Computed values

At the r2SCAN level, HfCoGe2 [P4/nmm] shows a stiffness matrix element C33 of 201.3 GPa, a stiffness matrix element C44 of 103.7 GPa, a Poisson's ratio (Voigt–Reuss–Hill average) of 0.247, an aggregate compressional wave velocity VP of 5.069 km s⁻¹, a transverse wave speed cT in a polycrystalline solid of 2.938 km s⁻¹ and a Debye temperature (elastic) of 388.4 K.
At the PET-OMAD-S (machine-learned potential) level, Sb4Se3 [R-3m] shows a cell volume per atom of 27 Å3/atom.
At the PBEsol level, CrPt4Zn [P4/mmm] (remark: not the ground state) shows a transverse wave speed cT in a polycrystalline solid of 2.447 km s⁻¹ and a Debye temperature (elastic) of 338.4 K.
According to r2SCAN-L, Ca2PtRhSi2 [P21/m] (+0.75% biaxial strain in the (001) plane) has a theoretical band-gap energy of 0.0 eV.
At the PBEsol level, SrTlO6Cl [P312] shows a stiffness matrix element C44 of 31.00 GPa, a Poisson's ratio (Voigt–Reuss–Hill average) of 0.337, an aggregate compressional wave velocity VP of 4.748 km s⁻¹, a transverse wave speed cT in a polycrystalline solid of 2.357 km s⁻¹ and a Debye temperature (elastic) of 329.4 K.
At the PBEsol level, CuAgSb2N4 [I-4] shows a shear modulus (VRH average) of 31.44 GPa, a Hill Young's modulus EH of 87.41 GPa, a stiffness matrix element C11 of 149.8 GPa, a stiffness matrix element C12 of 123.9 GPa, a stiffness matrix element C13 of 119.0 GPa and a stiffness matrix element C33 of 174.2 GPa.
According to r2SCAN, TiGaH6 [R-3m] has a K0 of 105 GPa.
According to vdW-DF2, InTi4NiSe8 [F-43m] (remark: doubtful) has a formation energy from the elements of -0.9 eV/atom.
At the HSE06 level, CSi5 [R32] (under biaxial strain of +0.5% in the (0001) plane) shows a theoretical direct gap Eg,dir of 1.558 eV, a strain energy per atom of 0.779 meV atom⁻¹ and a mean in-plane stress σ∥ (positive = tensile) of 1.559 GPa.
At the r2SCAN level, Hf3Cr2In3 [Immm] (remark: not the ground state) shows a net spin moment of 0.7 μB per atom.
At the PBEsol+DMFT level, V2IrNi2Si4 [P3m1] (+1% uniaxial deformation along [0001]) shows a largest persistent d-electron local moment in the paramagnet of 0.788 Bohr magnetons, a largest instantaneous d-electron local moment of 2.092 Bohr magnetons and a ratio of the quasiparticle effective mass to the band mass of 1.584.
According to PBEsol, Be2CuInTe4 [I-42m] has a cell volume per atom of 26 Å3/atom.